Formula & Space group & Theory & Remark & net magnetization [μB per atom] \\
\hline
TcTi$_{3}$ & Immm, orthorhombic & DFT (r2SCAN) & - & 0.00 \\
Y4Al2N & I4/mmm & r2SCAN+rVV10 & - & 0.00 \\
TaZrSe$_{4}$ & P2/m, monoclinic & DFT (r2SCAN) & - & 0.00 \\
Lu2Au2Sn & P4/mbm & DFT (r2SCAN) & - & 0.00 \\
TbOBr & P4/nmm, tetragonal & DFT (r2SCAN) & 4f moments left out & 0.00 \\
Co13Ni2 & P-1 & DFT (r2SCAN) & - & 1.77 \\
SmBi3O4Cl4 & P4mm & hybrid DFT (HSE06) & 4f moments left out & 0.00 \\
CrPdTe$_{4}$ & P2/m, monoclinic & DFT (r2SCAN) & - & 0.00 \\
Nb$_{3}$Gd$_{12}$PO$_{28}$ & C2/m, monoclinic & DFT (r2SCAN) & the magnetic order is undecided & 0.64 \\
ScIn3N4 & Cm & DFT (r2SCAN) & - & 0.00 \\
CoTbSi & P4/nmm, tetragonal & DFT (r2SCAN) & 4f moments left out & 0.00 \\
WCd$_{7}$Hg$_{8}$Te$_{8}$S$_{8}$ & P1, triclinic & r2SCAN+rVV10 & - & 0.00 \\
Fe$_{8}$Mn & R-3, rhombohedral & DFT (r2SCAN) & the magnetic order is undecided & 2.76 \\
InMg$_{16}$Sr$_{7}$O$_{24}$ & Fmm2, orthorhombic & PBE0 & the magnetic order is undecided & 0.02 \\
InV$_{2}$C & P6$_{3}$/mmc, hexagonal & DFT (r2SCAN) & - & 0.00 \\
TlY4In3(AsO4)8 & I-42m & B3LYP & - & 0.00 \\
β-FeMoO4 & C2/m & r2SCAN+U+rVV10 & - & 0.00 \\
NaCu2Ga3 & Cmcm & DFT (r2SCAN) & - & 0.00 \\
Hf3Te2 & P-3m1 & r2SCAN+rVV10 & - & 0.00 \\
WSrBa$_{2}$O$_{6}$ & C2/m, monoclinic & DFT (r2SCAN) & - & 0.00 \\
Mg4Zn12TeSe15 & Cm & r2SCANh & - & 0.00 \\
TaCd$_{7}$Hg$_{8}$Te$_{8}$S$_{8}$ & P1, triclinic & r2SCAN+rVV10 & the magnetic order is undecided & 0.00 \\
Al$_{2}$ScGe$_{2}$ & P-3m1, trigonal & DFT (r2SCAN) & - & 0.00 \\
BeHg$_{3}$Mg$_{8}$Se$_{12}$ & P1, triclinic & HSEsol & - & 0.00 \\
Y$_{6}$SbS$_{4}$ & Cmcm, orthorhombic & DFT (r2SCAN) & - & 0.00 \\
PtTi$_{2}$N & Cmcm, orthorhombic & DFT (r2SCAN) & - & 0.00 \\
Mn3Nb6O11 & P-3m1 & hybrid DFT (HSE06) & - & 0.00 \\
ScLuO$_{2}$ & R-3m, rhombohedral & DFT (r2SCAN) & - & 0.00 \\
Bi$_{2}$PtBa & P4/nmm, tetragonal & r2SCAN+rVV10 & - & 0.00 \\
Zr3Sn & I-4 & DFT (r2SCAN) & - & 0.00 \\
Fe$_{5}$Si & Immm, orthorhombic & DFT (r2SCAN) & - & 2.04 \\
alpha-CsReO4 & I41/amd & r2SCAN+rVV10 & - & 0.00 \\